Task: estimate the a mean-field microkinetic model on r2SCAN+rVV10//rev-vdW-DF2 (worse than guessing on published processes) result for AB-type thermal ALD of Mo on Mo(110) (A = Mo(CH2CHCH2)Cp(CO)2, B = (CH₃)₃CNH₂) (doses: 10 Pa for 2 s then 100 Pa for 10 s, with 5 s purges) (remark: this model missed its lab check; the precursor already loosens a ligand as it lands; the model has no sink for the precursor's carbon, so any that stays limits growth; no growth of Mo, with solid C favoured; that may be false, as this functional puts deposition too far uphill).
Answer: net growth per cycle of molybdenum at a deposition temperature of 100 °C 0.00 atoms/nm², net growth per cycle of molybdenum at a deposition temperature of 200 °C 0.00 atoms/nm², net growth per cycle of molybdenum at a deposition temperature of 300 °C 0.00 atoms/nm² and net growth per cycle of molybdenum at a deposition temperature of 400 °C 0.00 atoms/nm²

Q: What does a mean-field microkinetic model on RPBE//rev-vdW-DF2 (worse than guessing on published processes) give for Mo₃Si thermal ALD with alternating MoI₄ and SiH₃CH₃ pulses, MoI₄ first, on Si-terminated Mo₃Si(110) (doses: 10 Pa for 2 s then 100 Pa for 10 s, with 5 s purges) (remark: this model missed its lab check; growth from the precursor alone may be false; saturation is unsure, as dense layers rebuild the surface; self-limited growth, off the film's composition, with solid C favoured)?
A: The net growth per cycle of molybdenum at a deposition temperature of 100 °C is 3.8 atoms/nm² and the net growth per cycle of silicon at a deposition temperature of 100 °C is 0.049 atoms/nm².

Task: estimate the a mean-field microkinetic model on r2SCAN+rVV10//rev-vdW-DF2 (worse than guessing on published processes) result for thermal ALD of MoSi2 on Si-terminated hexagonal MoSi2(10-11) from MoF6, then SiH3Cl (doses: 10 Pa for 2 s then 100 Pa for 10 s, with 5 s purges) (remark: this model missed its lab check; some by-products' volatility is assumed; saturation is unsure, as dense layers rebuild the surface; self-limited growth; the amount may depend on the film's assumed reach).
Answer: net growth per cycle of molybdenum at a deposition temperature of 400 °C 8.7 atoms/nm² and net growth per cycle of silicon at a deposition temperature of 400 °C 17 atoms/nm²